* reaction CO* → C* + O* on Si-terminated PtSi(011) (axes b < a < c): rev-vdW-DF2 (remark: this method missed its lab check; the surface itself rearranges; a much lower path may exist) transition-state energy relative to the adsorbed reactant 2.24 eV, apparent activation energy relative to the gas-phase reactant 1.60 eV
* the reaction Al(CH3CH(CH2)CH3)3Cl* → Al(CH3CH(CH2)CH3)2Cl* + CH3CH(CH2)CH3* on Al/Sc-terminated Al3Sc(111): rev-vdW-DF2 (remark: this method missed its lab check) transition-state energy relative to the adsorbed reactant 0.75 eV
* breakdown of Ti(HI)(NH)I<sub>2</sub> already adsorbed on N/Ti-terminated TiN(100) into Ti(NH)I<sub>2</sub>* and HI*: r²SCAN+rVV10//rev-vdW-DF2 (remark: the same calculation in rev-vdW-DF2 missed its lab check; the top lies below the separated reactants or products) transition-state energy relative to the adsorbed reactant 0.05 eV
* the reaction Ru(EtCp)(dmpd)* → Ru(dmpd)* + (EtCp)* on Ru(0001) precovered with 0.6 (EtCp) per nm², 1.59 nm² cell, dmpd: 2,4-dimethylpentadienyl: optB88-vdW//rev-vdW-DF2 (remark: the same calculation in rev-vdW-DF2 missed its lab check on clean surfaces' barriers; DFT didn't follow the whole path; the saddle is mainly another motion than the bond's breaking) transition-state energy relative to the adsorbed reactant 1.15 eV
* reaction NbH3(Cp)* → NbH3* + (Cp)* on Si-terminated NbSi2(10-12): rev-vdW-DF2 (remark: this method missed its lab check; the surface itself rearranges; only an estimate, as no saddle converged) transition-state energy relative to the adsorbed reactant 3.03 eV
* the reaction SiI2N(C(CH3)(NCH(CH3)2))(CH(CH3)2)* → iPr-amd* + SiI2* on Co/Si-terminated CoSi(100), iPr-amd: N,N'-diisopropylacetamidinate: rev-vdW-DF2 (remark: this method missed its lab check; the barrier may be too low, as DFT didn't follow the whole path) transition-state energy relative to the adsorbed reactant 0.35 eV
* breakdown of CH<sub>3</sub>N(C)CH<sub>2</sub>CHNC already adsorbed on Al/Co-terminated CoAl(110) into CH<sub>3</sub>N(C)CH<sub>2</sub>CH* and CN*: r²SCAN+rVV10//rev-vdW-DF2 (remark: the same calculation in rev-vdW-DF2 missed its lab check; the slab's lower magnetic state isn't used) transition-state energy relative to the adsorbed reactant 0.77 eV
* elementary step Ta(NH<sub>3</sub>)Cl<sub>2</sub>* → Ta(NH<sub>3</sub>)Cl* + Cl* on the N-terminated (10-11) surface of ε-phase TaN: r²SCAN+rVV10//rev-vdW-DF2 (remark: the same calculation in rev-vdW-DF2 missed its lab check) transition-state energy relative to the adsorbed reactant 0.28 eV